First-principles data

Task: estimate the r²SCAN+U+rVV10 result for MnNbBr₆ (space group P312, No. 149).
Answer: cell volume per atom 29 Å^3/atom

Q: What does HSEsol give for rhombohedral perovskite CsGeCl₃?
A: The cell volume per atom is 31 Å^3/atom.

Q: What does r2SCAN give for K₃Cr₄S₈ (space group R3̄m, No. 166)?
A: The cell volume per atom is 21 Å^3/atom.

Task: estimate the r2SCAN result for Na₇Sb₆S₁₃ (space group R3̄, No. 148).
Answer: cell volume per atom 23 Å^3/atom

Q: What does r²SCAN+U give for Na₂MnBr₄ (space group Cmmm, No. 65)?
A: The cell volume per atom is 29 Å^3/atom.

Task: estimate the r2SCAN result for ThTaO₄Cl (space group C2/m, No. 12).
Answer: cell volume per atom 19 Å^3/atom

Task: estimate the PBE result for K2S3O10 (space group C2).
Answer: cell volume per atom 20 Å^3/atom

Q: What does PBE give for Rb₂NaYH₆ (space group Fm3̄m, No. 225)?
A: The cell volume per atom is 19 Å^3/atom.

Q: What does r²SCAN+rVV10 give for Ra7O4I6 (space group C2/m)?
A: The cell volume per atom is 37 Å^3/atom.

Q: What does r2SCAN give for WNi₂Ir₄Ga (space group P4/mmm, No. 123)?
A: The cell volume per atom is 13 Å^3/atom.

Task: estimate the HSEsol result for Li2CdSiS4 (space group Pna21).
Answer: cell volume per atom 20 Å^3/atom

Q: What does r2SCAN give for LaFeCoB₂ (space group I4̄m2, No. 119)?
A: The cell volume per atom is 13 Å^3/atom.